Simulation summary

With r2SCAN meta-GGA, we obtain for an O atom (bonded to 2 Ga and 1 Zn; 2.94 Å from the defect) at interstitial H (charge -1; as a hydroxyl; nearest metals Zn at 2.4 Å, Ga at 2.4 Å, Zn at 2.7 Å, In at 3.1 Å and In at 3.3 Å) in non-crystalline InGaZnO4 (remark: such values missed their lab check; a learned potential made the glass; metals trap two of the electrons, and in HSE06 such forms are almost never as stable as charge +1; includes a lasting rearrangement of the glass; the sign means little, as η is near 1) a C_Q (e²qQ/h) of ¹⁷O of 3.07 MHz and an EFG asymmetry parameter η of 0.90.